InAl2Ga3Sb6 [Cm, monoclinic], -0.8% [100] uniaxial strain | DFT (PBEsol) | first-shell In bond distance (max.) 3.326 Å
In2Ga3P4As [Imm2] | DFT (PBE) | first-shell In bond distance (max.) 2.557 Å